Computed values

| Compound | Space group | System | Method | Remark | Volume change per P atom (from the pure host) [Å³] |
|---|---|---|---|---|---|
| Ge | Fd-3m, No. 227 | ordered alloy with phosphorus at a site fraction x = 1/16 on the germanium sublattice, Ge15P (F-43m), uncharged cell | DFT (r2SCAN) | good to about 1 Å³ | -0.4 |